Relaxed structures from a DFT study of interstitial Be at the 90° Shockley partial in Si (Fd-3m)

They can include metastable forms and reference structures, such as a clean host or a free molecule. Learned potentials proposed many of the starting structures, and made any amorphous part.

The defect in the dipole's cell (BeSi576), relaxed in r2SCAN:
577
Lattice="18.8433 -18.9121 -0.0004 21.0148 18.9121 -0.0003 0 0 15.3992" pbc="T T T"
Si 16.469 -12.99 0.04
Si 23.089 -12.992 0.043
Si 18.681 -12.202 0.036
Si 25.26 -12.157 0.036
Si 11.933 -9.858 0.028
Si 7.476 -6.663 0.05
Si 9.706 -5.793 0.045
Si 30.648 3.332 0.009
Si 30.748 5.769 0.04
Si 32.975 6.651 0.043
Si 26.254 9.052 0
Si 28.495 9.849 0.03
Si 15.164 12.189 0.037
Si 21.755 12.212 0.037
Si 17.344 13.006 0.039
Si 23.971 12.997 0.046
Si 21.018 -16.152 0.097
Si 16.577 -15.35 0.077
Si 9.696 -3.376 0.066
Si 5.072 -2.751 0.106
Si 31.727 -2.8 0.115
Si 35.381 2.758 0.093
Si 8.651 2.898 0.127
Si 4.349 3.568 0.099
Si 17.251 15.357 0.088
Si 23.875 15.357 0.088
Si 19.429 16.164 0.093
Si 37.983 -0.388 0.179
Si 2.495 0.402 0.186
Si 35.735 0.41 0.226
Be 31.799 1.371 0.173
Si 4.749 -0.394 0.256
Si 9.095 0.619 0.53
Si 31.043 -0.583 0.611
Si 11.362 0.63 1.423
Si 28.892 -0.671 1.595
Si 15.74 -0.395 1.69
Si 24.646 0.399 1.717
Si 26.368 -3.632 1.824
Si 13.146 -3.476 1.822
Si 19.891 -3.541 1.83
Si 28.563 -2.953 1.822
Si 15.445 -2.742 1.819
Si 22.124 -2.738 1.824
Si 22.391 -0.388 1.766
Si 18 0.397 1.756
Si 18.279 2.748 1.816
Si 24.943 2.743 1.833
Si 11.778 2.913 1.783
Si 27.235 3.48 1.841
Si 13.991 3.601 1.802
Si 20.515 3.551 1.83
Si 14.054 5.94 1.843
Si 21.94 -9.854 1.918
Si 15.302 -9.834 1.926
Si 28.521 -9.792 1.867
Si 17.532 -9.052 1.916
Si 24.133 -9.052 1.91
Si 30.733 -6.778 1.867
Si 17.558 -6.69 1.875
Si 24.14 -6.715 1.871
Si 26.339 -5.957 1.854
Si 13.084 -5.858 1.877
Si 19.789 -5.9 1.869
Si 20.627 5.911 1.868
Si 27.331 5.856 1.883
Si 16.257 6.714 1.865
Si 22.861 6.7 1.878
Si 9.689 6.803 1.861
Si 29.614 9.015 1.949
Si 16.278 9.06 1.905
Si 22.897 9.063 1.917
Si 11.904 9.818 1.868
Si 25.13 9.844 1.929
Si 18.476 9.859 1.916
Si 17.708 -16.144 2.016
Si 19.903 -15.352 2.014
Si 13.117 -13 1.983
Si 19.791 -12.998 1.968
Si 15.34 -12.201 1.962
Si 21.986 -12.205 1.962
Si 10.816 -9.035 1.954
Si 10.827 -6.628 1.956
Si 6.32 -5.892 1.979
Si 32.901 -5.941 1.955
Si 32.83 -3.598 2.014
Si 6.249 -3.518 2.018
Si 34.982 -2.756 2.015
Si 8.468 -2.652 2.027
Si 32.06 2.683 2.043
Si 5.446 2.767 2.035
Si 34.254 3.552 2.021
Si 7.573 3.662 2.039
Si 7.512 5.994 1.968
Si 29.598 6.601 1.95
Si 18.441 12.213 1.959
Si 25.108 12.215 1.965
Si 20.64 13.004 1.967
Si 20.539 15.36 2.012
Si 22.737 16.15 2.021
Si 1.428 -0.401 2.107
Si 34.615 -0.411 2.14
Si 39.039 0.41 2.101
Si 5.814 0.42 2.206
Si 8.093 -0.313 2.389
Si 32.332 0.301 2.358
Si 12.376 -0.305 3.417
Si 27.942 0.306 3.523
Si 25.679 -0.405 3.641
Si 14.667 0.408 3.591
Si 25.394 -2.754 3.742
Si 12.025 -2.648 3.739
Si 19.07 -0.398 3.69
Si 21.322 0.409 3.698
Si 28.362 2.642 3.749
Si 14.996 2.752 3.719
Si 17.216 3.545 3.744
Si 10.777 3.762 3.733
Si 18.639 -9.843 3.847
Si 25.225 -9.827 3.839
Si 14.17 -9.052 3.847
Si 20.852 -9.052 3.839
Si 27.421 -9.051 3.797
Si 14.196 -6.671 3.807
Si 20.876 -6.694 3.8
Si 27.418 -6.732 3.781
Si 29.638 -6.053 3.785
Si 16.449 -5.903 3.795
Si 23.087 -5.893 3.793
Si 29.63 -3.75 3.753
Si 16.545 -3.54 3.751
Si 23.177 -3.537 3.759
Si 18.805 -2.751 3.752
Si 21.594 2.76 3.756
Si 23.853 3.546 3.763
Si 17.321 5.903 3.785
Si 23.966 5.909 3.799
Si 10.782 6.067 3.773
Si 13 6.747 3.772
Si 19.537 6.703 3.797
Si 26.223 6.674 3.813
Si 13.001 9.067 3.794
Si 19.569 9.061 3.835
Si 26.255 9.053 3.849
Si 15.192 9.857 3.831
Si 21.785 9.851 3.846
Si 21.017 -16.154 3.948
Si 16.579 -15.35 3.938
Si 16.466 -12.99 3.895
Si 23.088 -12.994 3.893
Si 18.679 -12.203 3.888
Si 25.259 -12.159 3.887
Si 11.93 -9.855 3.88
Si 7.478 -6.666 3.896
Si 9.707 -5.794 3.893
Si 9.698 -3.376 3.915
Si 30.706 3.351 3.893
Si 4.348 3.566 3.949
Si 30.722 5.776 3.886
Si 32.952 6.657 3.897
Si 28.498 9.844 3.876
Si 15.157 12.196 3.875
Si 21.755 12.211 3.886
Si 17.338 13.01 3.886
Si 23.971 12.996 3.896
Si 17.237 15.361 3.936
Si 23.875 15.356 3.938
Si 19.417 16.163 3.94
Si 31.753 -2.855 3.963
Si 5.072 -2.751 3.955
Si 37.941 -0.392 4.017
Si 2.495 0.401 4.038
Si 35.386 2.76 3.961
Si 8.653 2.898 3.976
Si 4.75 -0.395 4.107
Si 35.674 0.399 4.062
Si 31.285 -0.579 4.375
Si 9.099 0.62 4.377
Si 29.033 -0.618 5.33
Si 11.365 0.631 5.271
Si 15.739 -0.394 5.542
Si 22.383 -0.387 5.626
Si 17.999 0.399 5.609
Si 24.634 0.405 5.583
Si 11.779 2.914 5.632
Si 28.521 -9.796 5.718
Si 30.735 -6.785 5.718
Si 17.555 -6.693 5.726
Si 24.158 -6.696 5.721
Si 13.084 -5.856 5.727
Si 19.786 -5.902 5.72
Si 26.363 -5.928 5.703
Si 26.418 -3.592 5.669
Si 13.146 -3.475 5.672
Si 19.887 -3.542 5.684
Si 28.632 -2.904 5.657
Si 15.445 -2.741 5.669
Si 22.119 -2.738 5.68
Si 18.277 2.749 5.668
Si 24.959 2.749 5.679
Si 27.264 3.482 5.688
Si 13.991 3.602 5.652
Si 20.512 3.552 5.683
Si 14.053 5.941 5.693
Si 20.627 5.911 5.718
Si 27.335 5.86 5.734
Si 16.256 6.716 5.713
Si 22.861 6.7 5.728
Si 9.69 6.8 5.711
Si 11.904 9.812 5.719
Si 13.096 -13.019 5.827
Si 19.794 -12.995 5.819
Si 15.323 -12.211 5.812
Si 21.99 -12.199 5.812
Si 15.295 -9.841 5.777
Si 21.948 -9.846 5.768
Si 17.526 -9.056 5.766
Si 10.815 -9.03 5.805
Si 24.142 -9.039 5.76
Si 10.827 -6.625 5.807
Si 32.908 -5.963 5.812
Si 6.322 -5.893 5.826
Si 7.513 5.993 5.817
Si 29.599 6.615 5.803
Si 29.613 9.023 5.803
Si 16.276 9.063 5.751
Si 22.897 9.063 5.766
Si 25.13 9.844 5.779
Si 18.475 9.86 5.764
Si 18.438 12.214 5.805
Si 25.109 12.214 5.814
Si 20.638 13.005 5.815
Si 17.711 -16.144 5.87
Si 19.906 -15.35 5.866
Si 32.842 -3.628 5.875
Si 6.251 -3.52 5.864
Si 34.98 -2.755 5.871
Si 8.47 -2.652 5.875
Si 1.415 -0.402 5.949
Si 39.017 0.406 5.939
Si 31.962 2.652 5.86
Si 5.449 2.767 5.883
Si 34.184 3.523 5.86
Si 7.575 3.661 5.889
Si 20.535 15.36 5.858
Si 22.734 16.15 5.868
Si 34.616 -0.408 6.023
Si 5.824 0.42 6.051
Si 8.099 -0.313 6.236
Si 32.331 0.318 6.233
Si 12.373 -0.304 7.268
Si 28.037 0.313 7.319
Si 14.664 0.409 7.441
Si 19.07 -0.397 7.545
Si 25.741 -0.397 7.467
Si 27.424 -9.047 7.646
Si 20.881 -6.69 7.649
Si 27.424 -6.727 7.63
Si 29.643 -6.048 7.632
Si 16.449 -5.902 7.646
Si 23.095 -5.887 7.642
Si 29.646 -3.743 7.602
Si 16.545 -3.539 7.602
Si 23.194 -3.53 7.604
Si 18.803 -2.749 7.604
Si 25.416 -2.74 7.585
Si 12.023 -2.647 7.589
Si 21.322 0.41 7.556
Si 28.394 2.655 7.601
Si 14.993 2.753 7.569
Si 21.6 2.761 7.604
Si 17.213 3.549 7.594
Si 23.862 3.548 7.609
Si 10.777 3.76 7.584
Si 17.319 5.907 7.635
Si 23.968 5.911 7.649
Si 10.782 6.066 7.624
Si 13 6.746 7.624
Si 19.536 6.704 7.646
Si 13.001 9.067 7.646
Si 16.463 -12.99 7.742
Si 23.092 -12.991 7.742
Si 18.678 -12.202 7.736
Si 25.262 -12.156 7.736
Si 11.931 -9.852 7.729
Si 18.64 -9.842 7.696
Si 25.228 -9.823 7.689
Si 14.17 -9.05 7.697
Si 20.854 -9.048 7.688
Si 7.477 -6.661 7.746
Si 14.196 -6.669 7.657
Si 9.706 -5.792 7.744
Si 30.721 5.791 7.742
Si 26.224 6.674 7.664
Si 32.952 6.662 7.746
Si 19.569 9.061 7.683
Si 26.255 9.054 7.7
Si 15.196 9.848 7.684
Si 21.786 9.851 7.695
Si 28.495 9.853 7.726
Si 15.164 12.184 7.731
Si 21.755 12.211 7.733
Si 17.341 13.007 7.737
Si 23.972 12.995 7.744
Si 21.025 -16.152 7.794
Si 16.563 -15.35 7.782
Si 9.697 -3.375 7.765
Si 31.772 -2.874 7.824
Si 5.074 -2.754 7.802
Si 35.364 2.756 7.797
Si 8.652 2.897 7.827
Si 30.73 3.376 7.756
Si 4.355 3.569 7.797
Si 17.242 15.359 7.787
Si 23.877 15.354 7.784
Si 19.421 16.162 7.791
Si 4.758 -0.396 7.947
Si 37.954 -0.392 7.873
Si 2.508 0.403 7.869
Si 35.69 0.4 7.926
Si 9.096 0.619 8.229
Si 31.339 -0.597 8.25
Si 11.362 0.63 9.123
Si 29.072 -0.611 9.169
Si 15.736 -0.394 9.392
Si 24.681 0.402 9.421
Si 26.43 -3.582 9.516
Si 13.145 -3.474 9.522
Si 19.894 -3.539 9.531
Si 28.646 -2.894 9.503
Si 15.443 -2.74 9.519
Si 22.13 -2.734 9.525
Si 22.413 -0.385 9.469
Si 17.994 0.4 9.458
Si 24.967 2.749 9.526
Si 18.277 2.75 9.515
Si 11.778 2.913 9.484
Si 27.269 3.48 9.533
Si 13.99 3.602 9.503
Si 20.512 3.554 9.529
Si 14.053 5.941 9.544
Si 15.297 -9.839 9.626
Si 21.952 -9.841 9.617
Si 28.523 -9.793 9.568
Si 17.529 -9.054 9.615
Si 24.146 -9.034 9.609
Si 30.737 -6.776 9.57
Si 17.558 -6.691 9.575
Si 24.165 -6.691 9.57
Si 13.083 -5.855 9.577
Si 19.79 -5.899 9.569
Si 26.37 -5.92 9.55
Si 20.627 5.913 9.567
Si 27.338 5.86 9.584
Si 16.256 6.717 9.566
Si 22.862 6.701 9.578
Si 9.69 6.803 9.561
Si 16.277 9.063 9.608
Si 22.897 9.064 9.616
Si 11.905 9.818 9.57
Si 25.131 9.844 9.63
Si 18.477 9.857 9.613
Si 17.717 -16.139 9.707
Si 19.911 -15.346 9.708
Si 13.099 -13.017 9.674
Si 19.799 -12.991 9.665
Si 15.326 -12.209 9.661
Si 21.994 -12.195 9.66
Si 10.815 -9.029 9.655
Si 10.827 -6.624 9.658
Si 32.916 -5.967 9.666
Si 6.321 -5.894 9.679
Si 32.858 -3.636 9.734
Si 6.249 -3.52 9.717
Si 34.994 -2.756 9.725
Si 8.468 -2.652 9.726
Si 31.967 2.655 9.722
Si 5.448 2.767 9.733
Si 34.189 3.525 9.711
Si 7.575 3.662 9.739
Si 7.513 5.994 9.668
Si 29.596 6.632 9.651
Si 29.61 9.033 9.652
Si 18.443 12.209 9.653
Si 25.108 12.215 9.665
Si 20.643 13.002 9.663
Si 20.543 15.356 9.705
Si 22.741 16.149 9.714
Si 1.45 -0.399 9.784
Si 39.073 0.418 9.762
Si 34.639 -0.408 9.883
Si 5.815 0.42 9.902
Si 8.093 -0.313 10.087
Si 32.353 0.323 10.118
Si 12.372 -0.305 11.119
Si 28.078 0.301 11.189
Si 25.768 -0.399 11.321
Si 14.663 0.408 11.292
Si 16.546 -3.539 11.449
Si 18.805 -2.749 11.449
Si 25.421 -2.739 11.433
Si 12.023 -2.647 11.439
Si 19.073 -0.397 11.386
Si 21.328 0.409 11.392
Si 14.995 2.752 11.419
Si 21.597 2.76 11.448
Si 17.215 3.546 11.444
Si 10.777 3.761 11.434
Si 18.645 -9.838 11.544
Si 25.23 -9.82 11.538
Si 14.171 -9.049 11.546
Si 20.858 -9.045 11.537
Si 27.426 -9.041 11.495
Si 14.197 -6.669 11.506
Si 20.885 -6.687 11.498
Si 27.428 -6.72 11.48
Si 29.646 -6.033 11.484
Si 16.45 -5.902 11.494
Si 23.098 -5.884 11.49
Si 29.651 -3.725 11.457
Si 23.198 -3.528 11.452
Si 28.388 2.652 11.452
Si 23.857 3.546 11.452
Si 17.32 5.904 11.485
Si 23.968 5.909 11.498
Si 10.783 6.067 11.474
Si 13 6.749 11.474
Si 19.536 6.704 11.496
Si 26.225 6.671 11.514
Si 13.002 9.071 11.497
Si 19.57 9.062 11.535
Si 15.195 9.855 11.54
Si 21.786 9.852 11.546
Si 21.02 -16.151 11.643
Si 16.585 -15.341 11.625
Si 16.475 -12.984 11.587
Si 23.091 -12.99 11.592
Si 18.686 -12.197 11.584
Si 25.262 -12.154 11.586
Si 11.933 -9.853 11.579
Si 7.477 -6.664 11.601
Si 9.706 -5.793 11.595
Si 9.696 -3.376 11.616
Si 35.394 2.768 11.634
Si 30.71 3.397 11.593
Si 4.351 3.569 11.647
Si 30.721 5.802 11.583
Si 32.956 6.661 11.594
Si 26.255 9.052 11.551
Si 28.496 9.846 11.582
Si 15.164 12.194 11.593
Si 21.755 12.212 11.585
Si 17.348 13 11.585
Si 23.971 12.996 11.595
Si 17.256 15.348 11.632
Si 23.876 15.356 11.636
Si 19.434 16.16 11.636
Si 31.781 -2.857 11.67
Si 5.072 -2.752 11.654
Si 38.031 -0.388 11.686
Si 2.498 0.403 11.73
Si 35.812 0.428 11.706
Si 8.652 2.898 11.677
Si 4.751 -0.394 11.804
Si 31.373 -0.58 12.149
Si 9.094 0.619 12.079
Si 11.361 0.63 12.973
Si 29.098 -0.59 13.082
Si 15.739 -0.395 13.24
Si 22.403 -0.388 13.311
Si 17.999 0.398 13.304
Si 24.666 0.395 13.26
Si 11.778 2.912 13.333
Si 28.524 -9.79 13.417
Si 30.739 -6.766 13.42
Si 17.557 -6.691 13.424
Si 24.164 -6.69 13.42
Si 13.083 -5.857 13.427
Si 19.788 -5.9 13.417
Si 26.37 -5.916 13.4
Si 26.429 -3.577 13.367
Si 13.146 -3.475 13.372
Si 19.891 -3.541 13.377
Si 28.644 -2.88 13.359
Si 15.444 -2.741 13.368
Si 22.125 -2.737 13.37
Si 18.279 2.748 13.365
Si 24.951 2.741 13.37
Si 27.245 3.471 13.376
Si 13.991 3.601 13.352
Si 20.515 3.552 13.378
Si 14.053 5.941 13.393
Si 20.627 5.911 13.417
Si 27.335 5.851 13.436
Si 16.257 6.714 13.415
Si 22.861 6.7 13.427
Si 9.691 6.805 13.41
Si 11.906 9.826 13.419
Si 13.114 -13.019 13.518
Si 19.797 -12.992 13.516
Si 15.336 -12.207 13.507
Si 21.993 -12.196 13.51
Si 15.3 -9.838 13.474
Si 21.951 -9.842 13.467
Si 17.53 -9.053 13.464
Si 10.816 -9.034 13.506
Si 24.146 -9.034 13.458
Si 10.827 -6.627 13.508
Si 6.32 -5.892 13.53
Si 32.913 -5.938 13.527
Si 32.013 2.65 13.498
Si 7.513 5.995 13.517
Si 29.6 6.606 13.508
Si 29.613 9.018 13.511
Si 16.278 9.06 13.457
Si 22.897 9.063 13.466
Si 25.13 9.845 13.479
Si 18.477 9.858 13.465
Si 18.443 12.211 13.508
Si 25.107 12.216 13.515
Si 20.642 13.004 13.516
Si 17.715 -16.141 13.559
Si 19.909 -15.348 13.561
Si 32.849 -3.593 13.594
Si 6.248 -3.518 13.567
Si 35.012 -2.761 13.562
Si 8.468 -2.652 13.577
Si 34.831 -0.4 13.645
Si 39.044 0.412 13.638
Si 5.446 2.768 13.583
Si 34.216 3.525 13.556
Si 7.573 3.663 13.589
Si 20.542 15.36 13.559
Si 22.739 16.151 13.568
Si 1.431 -0.399 13.65
Si 5.814 0.421 13.754
Si 32.637 0.353 13.839
Si 8.092 -0.313 13.938
Si 12.373 -0.305 14.967
Si 28.014 0.287 15.061
Si 14.665 0.407 15.14
Si 19.073 -0.398 15.236
Si 25.722 -0.407 15.172
Si 21.327 0.408 15.241
Si 27.423 -9.045 15.344
Si 20.878 -6.692 15.346
Si 27.419 -6.725 15.33
Si 29.638 -6.039 15.335
Si 16.45 -5.903 15.344
Si 23.091 -5.891 15.339
Si 29.623 -3.732 15.314
Si 16.546 -3.54 15.299
Si 23.185 -3.535 15.3
Si 18.806 -2.75 15.299
Si 25.403 -2.75 15.284
Si 12.024 -2.648 15.289
Si 28.323 2.639 15.309
Si 14.996 2.752 15.268
Si 21.598 2.759 15.3
Si 17.216 3.545 15.294
Si 23.859 3.544 15.305
Si 10.776 3.762 15.283
Si 17.321 5.903 15.335
Si 23.966 5.907 15.347
Si 10.782 6.067 15.323
Si 12.999 6.748 15.322
Si 19.537 6.702 15.346
Si 13.001 9.069 15.344
Si 18.641 -9.842 15.394
Si 25.227 -9.823 15.388
Si 14.172 -9.053 15.395
Si 20.854 -9.05 15.386
Si 14.196 -6.671 15.356
Si 26.221 6.671 15.361
Si 19.57 9.061 15.386
Si 15.195 9.852 15.386
Si 21.786 9.852 15.396
